Simulation summary

Formula; Space group; Method; Resistivity times mean free path along worst axis [×10⁻¹⁶ Ω m²]; Spin polarisation of current [%]
FePt4Zn3; Pmma, #51; DFT (r2SCAN); 20.6; 51
La2B3C2; P2/m, #10; DFT (r2SCAN); 30.7; -4